Calculated properties

bare cubic TaN(100), distorted, reaction EtOH → OEt* + H* (by O-H scission, with the H going to the surface's N; EtOH = ethanol), 1.54 nm² cell; r2SCAN+rVV10 (remark: a structure isn't fully relaxed; the ideal slab's distortion is peculiar to this cell); partial charge of the reacting Ta atom at the transition state from Bader analysis: 1.74 e; partial charge of the reacting N atom at the transition state from Bader analysis: -1.63 e; partial charge of the reacting O atom at the transition state from Bader analysis: -1.20 e; partial charge of the reacting H atom at the transition state from Bader analysis: 0.55 e